Calculated properties

We ran DD-r2SCAN on gallium-site chromium in beta-Ga2O3 (Ga site with O coordination number 4 and average bond distance 1.84 Å, supercell moment 0 μB for charge +3, 1 μB for charge +2) (remark: the host also self-traps holes; such barriers missed their lab check, and real ones can be far lower) and found that its classical barrier for hole capture at charge state +2 (configuration-coordinate diagram) is 0.06 eV and its Marcus activation energy for hole capture by the defect in charge state +2 is 0.06 eV.
We ran HSE06 on oxygen-site phosphorus in α-quartz SiO2 (overall spin moment 1 μB when the defect charge is +2, 2 μB when it is +1, metastable arrangement when it is +1) (remark: it has rearranged away from the named sites; the carrier changes its orbital on the way; one vibration describes it poorly; such barriers missed their lab check, and real ones can be far lower) and found that its electron capture barrier E_b (classical, CCD, initial charge state q = +2) is 1.37 eV and its Marcus barrier for electron capture in charge state +2 is 0.89 eV.
We ran r2SCAN on a pair made of the hydrogen interstitial and a vacant zinc site in monoclinic InGaZnO4 (P2/m) (ordered-cation model, N↑ − N↓ equivalent to 1 μB at q = +2 and 0 μB at q = +1) (remark: one charge would lose its carrier to a band; such barriers missed their lab check, and real ones can be far lower) and found that its electron capture barrier E_b (classical, CCD, initial charge state q = +2) is 0.29 eV.
We ran DD-r2SCAN on the gold interstitial in monoclinic HfO2 (net magnetization 0 μB (q = +1), 1 μB (q = 0)) (remark: one charge is never the lowest (negative U); from an extrapolated curve; such barriers missed their lab check, and real ones can be far lower) and found that its electron capture barrier E_b (classical, CCD, initial charge state q = +1) is 0.14 eV.
When nitrogen-site germanium in GaN (net magnetization 1 μB (q = 0), 0 μB (q = -1)) is calculated with DD-r2SCAN (remark: from an extrapolated curve; such barriers missed their lab check, and real ones can be far lower), the classical barrier for hole capture at charge state -1 (configuration-coordinate diagram) is 1.30 eV.
We ran HISS on silicon-site rhenium in β-Si3N4 (net magnetization 2 μB (q = +1), 1 μB (q = 0)) (remark: such barriers missed their lab check, and real ones can be far lower) and found that its classical barrier for hole capture at charge state 0 (configuration-coordinate diagram) is 1.45 eV and its Marcus activation energy for hole capture by the defect in charge state 0 is 1.35 eV.
When silicon-site palladium in 4H-SiC (P6_3mc) (Si_h site, net magnetic moment 2 μB when the charge is 0 and 3 μB when it is -1) is calculated with DD-r2SCAN (remark: from an extrapolated curve; such barriers missed their lab check, and real ones can be far lower), the classical barrier for hole capture at charge state -1 (configuration-coordinate diagram) is 1.75 eV.
We ran r2SCAN on zirconium-site ruthenium in baddeleyite (ZrO2) (net magnetization 2 μB (q = +2), 3 μB (q = +1)) (remark: the spin is unsure; a lower electronic state was found; the carrier changes its orbital on the way; the host also self-traps holes; from an extrapolated curve; such barriers missed their lab check, and real ones can be far lower) and found that its classical barrier for hole capture at charge state +1 (configuration-coordinate diagram) is 0.22 eV and its Marcus activation energy for hole capture by the defect in charge state +1 is 0.22 eV.
We ran HISS on the arsenic interstitial in Si (net magnetization 0 μB (q = +3), 1 μB (q = +2)) (remark: the same atoms are lower as another defect; it has rearranged away from the named sites; one charge is never the lowest (negative U); the carrier changes its orbital on the way; one vibration describes it poorly; such barriers missed their lab check, and real ones can be far lower) and found that its classical barrier for hole capture at charge state +2 (configuration-coordinate diagram) is 0.15 eV.
We ran DD-r2SCAN on oxygen-site selenium in corundum (Al2O3) (net magnetization 0 μB (q = +6), 1 μB (q = +5)) (remark: it has rearranged away from the named sites; an unsure charge correction; one vibration describes it poorly; such barriers missed their lab check, and real ones can be far lower) and found that its classical barrier for hole capture at charge state +5 (configuration-coordinate diagram) is 0.11 eV.
When a vacant oxygen site in hexagonal La2O3 (P-3m1) (O site in a shell of 4 La, mean radius 2.39 Å, charge states +2 and +1 with net moments of 0 μB and 1 μB respectively, the +1 state being metastable) is calculated with r2SCAN (remark: from an extrapolated curve; such barriers missed their lab check, and real ones can be far lower), the electron capture barrier E_b (classical, CCD, initial charge state q = +2) is 0.01 eV.
When substitutional chromium in Ge (net magnetization 3 μB (q = -1), 4 μB (q = -2)) is calculated with HISS (remark: the carrier changes its orbital on the way; this level is far from its measurements; such barriers missed their lab check, and real ones can be far lower), the electron capture barrier E_b (classical, CCD, initial charge state q = -1) is 0.10 eV, the Marcus barrier for electron capture in charge state -1 is 0.04 eV and the Marcus activation energy for hole capture by the defect in charge state -2 is 1.24 eV.
We ran HISS on the hydrogen interstitial in orthorhombic Si2N2O (Cmc2_1) (net magnetization 0 μB (q = +1), 1 μB (q = 0)) (remark: a lower electronic state was found; one charge is never the lowest (negative U); the carrier changes its orbital on the way; one vibration describes it poorly; such barriers missed their lab check, and real ones can be far lower) and found that its classical barrier for hole capture at charge state 0 (configuration-coordinate diagram) is 0.08 eV.